Simulation summary

CuGaSi$_{2}$As$_{4}$ (I$\bar{4}$2m), temperature: 300 | derived from AMSET without the carriers' screening of phonons (r2SCAN's bands fitted to HSE06's, with spin-orbit coupling), and from the phonons' Boltzmann equation (r2SCAN) | p-type zT_max at 600 K with κ$_{lat}$ extrapolated from 300 K 0.22
Li6BP(PO4)2 (Imm2) | hybrid DFT (HSE06) | calculated band-gap energy 1.25 eV